Simulation summary

| Formula | Space group | System | Method | Remark | Result | experiment |
|---|---|---|---|---|---|---|
| GaSe2 | - | sulfur on the selenium site (2-fold site) in a sheet, 1 in every 48 substituted | PBEsol | - | ionization potential 4.77 eV | - |
| BaTb2PdO5 | P4/mbm | neutral Pd-on-Ba antisite, 36-atom cell | HSE06 | - | calculated widest gap near the Fermi level 1.746 eV; calculated gap between filled and empty levels 0.000 eV; net spin moment of the cell 50 μB; largest spin moment on one atom 5.990 μB | - |
| Ba4Ta2O9 | P63/m | Cs substituting for Ba (site 2 of 3), 1 in 8 | PBEsol | - | net spin moment of the cell 1 μB; largest spin moment on one atom 0.100 μB | - |
| MgHg2SSe2 | Cmc21 | (010) surface, 10.9 Å film | r2SCAN+SOC | doubtful: it includes the strain energy of another functional's geometry | surface energy 0.29 J/m² | - |
| SrNiAl2 | R-3m | (11-20) surface, 6.3 Å film | PBEsol | doubtful | density of states within about 0.2 eV of the Fermi level 0.877 states/eV per atom | - |
| KCa2O6I | R3 | neutral vacant calcium site (site 1 of 2), supercell size: 40 atoms | BLYP | - | net spin moment of the cell 2 μB; largest spin moment on one atom 0.299 μB | - |
| Cs5AuAs2 | R-3m | (11-20) surface, 15.3 Å film | PBEsol | - | electron affinity 1.73 eV | - |
| HfTe | P-6m2 | neutral Hf interstitial, 36-atom cell, Te-rich | PBEsol | - | formation energy 7.15 eV | - |
| Pt7Cu | Fm-3m | - | mBEEF | - | density of states within about 0.4 eV of the Fermi level 1.050 states/eV per atom | - |
| Na2ZrSe3 | C2/m | magnesium on the sodium site (site 1 of 3), 1 in every 12 substituted | HSE06 | - | calculated widest gap near the Fermi level 1.522 eV; largest spin moment on one atom 0.137 μB | - |
| HgZn2Te3 | Pm | - | DSH+SOC | - | calculated widest gap near the Fermi level 1.256 eV; calculated gap between filled and empty levels 1.256 eV | - |
| Mg2Al2Se5 | P-3m1 | two-dimensional crystal, 1-layer-thick film | rVV10 | - | calculated smallest direct gap 1.375 eV | - |
| NaLiZnSe2 | C2/m | - | HSE06 | - | calculated smallest direct gap 2.765 eV | - |
| Cs2NaVI6 | P-3m1 | neutral sodium self-interstitial, supercell size: 30 atoms | r2SCAN | - | spin polarisation near the Fermi level 99.61 %; net spin moment of the cell 7 μB; largest spin moment on one atom 2.406 μB | - |
| Zr3HfO8 | Pmm2 | N substituting for O (site 1 of 6), 6.25% N | LDA | - | net spin moment of the cell 1 μB; largest spin moment on one atom 0.266 μB | - |
| LiTaCoAl | F-43m | neutral aluminum-on-tantalum antisite, 32-atom supercell, referenced to the pure elements | MACE-MPA-0 (machine-learned potential) | - | formation energy 0.13 eV | - |
| MoFePtNi | - | slab model of the (100) surface, ~7 Å thick, outermost Fe replaced by Mn | optPBE-vdW | doubtful | work function 4.74 eV | - |
| K2MnHgCl6 | P-1 | (1 1 0)-oriented surface, slab thickness = 3.6 Å | r2SCAN+rVV10 | not the ground state | ionization potential 5.29 eV | - |
| CsK2OsO4 | I-4m2 | (1 0 0)-oriented surface, slab thickness = 12.8 Å | r2SCAN | - | largest spin moment on one atom 0.457 μB | - |
| Mn2CuAs2O8 | P-1 | (001) surface, 6.2 Å film | r2SCAN | - | ionization potential 6.37 eV | - |
| CsRbTl2I4 | P2/m | mercury on the thallium site (site 1 of 2), 1 in every 8 substituted | HSE06 | - | calculated widest gap near the Fermi level 2.082 eV; calculated gap between filled and empty levels 0.819 eV; net spin moment of the cell 1 μB; largest spin moment on one atom 0.480 μB | - |
| NiCuSn4 | P4/mmm | aluminum on the tin site, 1 in every 16 substituted | r2SCAN | - | density of states within about 0.4 eV of the Fermi level 0.359 states/eV per atom | - |
| A15 V3Pd | - | - | PBEsol | - | lattice constant a 4.750 Å | a = 4.816 Å (Cr3Si type) |
| PdNb2Te6 | C2/m | two-dimensional crystal, 1-layer-thick film | rVV10 | - | formation energy -0.22 eV per atom | - |